| Compound | Space group | System | Method | Specific surface energy [J/m²] |
|---|---|---|---|---|
| Sr3Al2Ge2 | Immm | (010) surface, 12.0 Å film | r2SCAN meta-GGA | 0.91 |
| Ti2Ag3(100) | P4/nmm, No. 129 | thickness t = 6.7 Å | r2SCAN meta-GGA | 1.63 |